LaLu3N2Se2F2 in Cm, +1% biaxial strain in the (010) plane, other dimensions held by PET-MAD-S 1.6 (machine-learned potential) -> energy relative to the unstrained structure 1.888 meV atom⁻¹, direction-averaged in-plane stress σ_ip (positive for tension) 1.566 GPa
trigonal AlBNP in No. 156, uniaxial [1-100] strain of -3% by SCAN -> energy relative to the unstrained structure 12.45 meV atom⁻¹, stress along the uniaxial loading direction (positive for tension) -11.58 GPa
rhombohedral GeSi8C in No. 160 by r2SCAN -> formation energy from the elements 0.20 eV per atom
MgSc2Se4 spinel by HSE06 (remark: without LO-TO splitting) -> highest Γ-point phonon frequency 302 cm⁻¹
tetragonal Ta8Al in No. 139, +0.5% equibiaxial strain in (001) by r2SCAN -> frequency of the lowest Γ-point optical mode (negative values denote imaginary frequencies) 63.71 cm⁻¹
monoclinic Ag2HgGeTe3S in No. 8 by MACE-MPA-0 (machine-learned potential) -> atomic volume 31.0 Å^3/atom
Rb2NaLiS2 in P-4m2 by PBEsol -> average electron effective mass 0.29 m₀
monoclinic Cs3RbAu2P2 in No. 6, +1.5% equibiaxial strain in (001) by PET-MAD-S 1.6 (machine-learned potential) -> atomic volume 34.5 Å^3/atom
RaAs2O6 in P-31m by PET-MAD-S 1.6 (machine-learned potential) -> atomic volume 14.0 Å^3/atom
monoclinic CdZn5STe5 in No. 8 by r2SCAN -> average electron effective mass 0.15 m₀
monoclinic Ti2Al3 in No. 12 by HSE06 -> density of electronic states g(E) within roughly 0.2 eV on either side of the Fermi level 0.564 states/eV per atom, Voigt–Reuss–Hill shear modulus 58.54 GPa, Young's modulus E in the Hill approximation 150.4 GPa, Poisson's ratio ν_H in the Hill approximation 0.284, polycrystalline longitudinal sound velocity 7.296 km/s, transverse acoustic velocity v_T in polycrystalline form 4.004 km/s
tetragonal RbMg4Sb3 in No. 123 by vdW-DF2 -> atomic volume 33.3 Å^3/atom